RPBE//r2SCAN+rVV10 run on α-quartz SiO2(0001) with 9.7 nm⁻² geminal silanols, after F substitution of 9.7 nm⁻² OH, 1.44 nm² supercell finished: E_vac(modified) − E_vac(unmodified), each relative to the potential deep in the slab = 0.91 eV
r2SCAN + a wind-force scattering model run on Ir in Fm-3m, Mo solute–vacancy exchange jump into a neighboring Ir site, jump vector (0, 0.5, 0.5) in fractional coordinates, jump length 2.72 Å (remark: this method missed its lab check; not relaxed in its magnetic state; its sign is often wrong in transition metals) finished: wind effective charge–resistivity product K for current along the hop direction (negative if the atom is pushed with the electrons) = 187 μΩ-cm